First-principles data

r²SCAN run on Ca2Ir2GaSi (P4mm), neutral O interstitial, 24-atom cell, from the pure elements finished: formation energy = -4.9 eV
BEEF-vdW run on HfMoSi4 (P4/mmm), neutral Mo vacancy, 24-atom cell, from the pure elements (remark: doubtful: it includes the strain energy of another functional's geometry) finished: formation energy = 4.2 eV
HSE06 run on Ga₂SSe₂ (Cc), neutral S-site vacancy (VS), 30-atom cell, from the pure elements finished: formation energy = 1.7 eV
TM run on Nb₃Cr (Fm3̄m), neutral Nb antisite on the Cr site (NbCr), 32-atom cell, Nb-rich finished: formation energy = 0.2 eV
GGA-PBEsol run on Ba₂CuGeSi₂ (Fmmm), neutral Ge-site vacancy (VGe), 24-atom cell, from the pure elements finished: formation energy = 2.3 eV
rev-vdW-DF2 run on NaTi₅Se₈ (C2/m), neutral Se self-interstitial (Seᵢ), 28-atom cell, from the pure elements (remark: doubtful: it includes the strain energy of another functional's geometry) finished: formation energy = 0.9 eV
r²SCAN+rVV10 run on Sc₂IrCo (P4/mmm), neutral H interstitial (Hᵢ), 32-atom cell, from the pure elements finished: formation energy = -0.9 eV
GGA-PBEsol run on Ba₄Hf₃TiO₁₂ (Amm2), neutral Hf antisite on the Ba site (HfBa) (site 1 of 2), 40-atom cell, from the pure elements finished: formation energy = 3.5 eV
GGA-PBEsol run on Y₃GeTe₂ (Immm), neutral Y-site vacancy (VY) (site 1 of 2), 30-atom cell, from the pure elements finished: formation energy = 2.8 eV
r²SCAN+SOC run on ZrTi₂TaGe₂ (P4mm), neutral Ta-site vacancy (VTa), 24-atom cell, from the pure elements finished: formation energy = 2.8 eV
AM05 run on Mg4RhNi (I422), neutral O interstitial, 24-atom cell, from the pure elements (remark: doubtful: it includes the strain energy of another functional's geometry) finished: formation energy = -3.5 eV
PBEsol+D3 run on InAs (P4₂/mnm), neutral In-site vacancy (VIn), 32-atom cell, In-rich (remark: doubtful: it includes the strain energy of another functional's geometry) finished: formation energy = 3.3 eV
r²SCAN run on Lu₂Te₃ (Fddd), neutral Lu-site vacancy (VLu) (site 2 of 2), 40-atom cell, Te-rich (remark: doubtful) finished: formation energy = 2.0 eV
N12 run on TaNb₂WSe₈ (Pmm2), neutral O interstitial (Oᵢ), 24-atom cell, from the pure elements (remark: doubtful: it includes the strain energy of another functional's geometry) finished: formation energy = -1.2 eV
GGA-PBEsol run on In5GaSb6 (P2), neutral Sb vacancy (next to 4 In), 24-atom cell, from the pure elements finished: formation energy = 2.2 eV
GGA-PBEsol run on Y₈SbAs₃Te₄ (R3̄m), neutral Sb antisite on the Y site (SbY) (next to 3 As and 3 Te), 32-atom cell, from the pure elements finished: formation energy = 3.6 eV
r²SCAN run on MnAu₄Al₂ (I4/mmm), neutral Mn self-interstitial (Mnᵢ), 28-atom cell, from the pure elements (remark: doubtful: it includes the strain energy of another functional's geometry) finished: formation energy = -0.4 eV
PET-OMat-S (machine-learned potential) run on Ti₄GaSiC₂ (P6̄m2), neutral Ti antisite on the Ga site (TiGa), 32-atom cell, from the pure elements finished: formation energy = 1.4 eV
GGA-PBEsol run on HfNb₂Ti₃C₆ (C2/m), neutral Ti antisite on the Nb site (TiNb), 36-atom cell, from the pure elements finished: formation energy = -0.4 eV
LAK run on RuAl₅ (I4/mcm), neutral Al-site vacancy (VAl) (2-fold site), 24-atom cell, Ru-rich (remark: doubtful: it includes the strain energy of another functional's geometry) finished: formation energy = 1.9 eV
r²SCAN+D3(BJ) run on ordered SnS₁.₅Te₀.₅ (P1), neutral S-site vacancy (VS) (site 2 of 6), 24-atom cell, from the pure elements finished: formation energy = 2.0 eV
MACE-MPA-0+D3(BJ) (machine-learned potential) run on ordered GaSe₀.₇₅S₀.₂₅ (Pmn2₁), neutral Ga-site vacancy (VGa) (site 4 of 4), 32-atom cell, from the pure elements finished: formation energy = 2.4 eV
GGA-PBEsol run on BaSrAu4 (P6/mmm), neutral Sr-on-Ba antisite, 24-atom cell, from the pure elements finished: formation energy = 0.1 eV
GGA-PBEsol run on Ga₃AlP₃As (Pmm2), neutral Ga antisite on the As site (GaAs) (next to 4 Al), 32-atom cell, from the pure elements finished: formation energy = 2.7 eV
r²SCAN run on Zr₂TiNbN₄ (P4mm), neutral N-site vacancy (VN) (next to 1 Ti and 5 Zr), 32-atom cell, from the pure elements finished: formation energy = 3.6 eV
r²SCAN run on Zn12In (C2/m), neutral In-on-Zn antisite (site 3 of 3), 26-atom cell, In-rich finished: formation energy = 0.3 eV
HSE06 run on V₃W₂Al (P4/mmm), neutral vanadium antisite on the Al site, 24-atom cell, from the pure elements (remark: doubtful: it includes the strain energy of another functional's geometry) finished: formation energy = 0.7 eV
rVV10 run on WMoSe₃Te (P6̄m2), neutral Te antisite on the W site (TeW), 48-atom cell, from the pure elements (remark: doubtful) finished: formation energy = 4.5 eV
HSE06+D3(BJ) run on Hf₄SSe₅Te₂ (P3m1), neutral Hf-site vacancy (VHf) (site 2 of 4), 36-atom cell, from the pure elements (remark: doubtful: it includes the strain energy of another functional's geometry) finished: formation energy = 5.5 eV
GGA-PBEsol run on MgPt₉Al₂ (P4/mmm), neutral Pt-site vacancy (VPt) (site 1 of 4), 48-atom cell, from the pure elements finished: formation energy = 2.1 eV
AM05 run on Hf₃RhCo₂Al₃ (P31m), neutral Al-site vacancy (VAl), 27-atom cell, from the pure elements (remark: doubtful: it includes the strain energy of another functional's geometry) finished: formation energy = 2.6 eV
LDA run on SrGa₂Al₆ (P4/mmm), neutral Al-site vacancy (VAl) (site 3 of 3), 36-atom cell, from the pure elements (remark: doubtful: it includes the strain energy of another functional's geometry) finished: formation energy = 0.9 eV